Simulation summary

1. Pb2Sb2O4ICl (Amm2): r2SCAN+rVV10 cell volume per atom 20.3 Å³/atom
2. Al3GaSb4 (P-43m): PET-MAD-S 1.6 (machine-learned potential) cell volume per atom 29.4 Å³/atom
3. SbGaO2S (P4mm): PBEsol+D3(BJ) cell volume per atom 15.2 Å³/atom
4. Zr3Ta3SiGe2 (P-6): PBEsol cell volume per atom 17.9 Å³/atom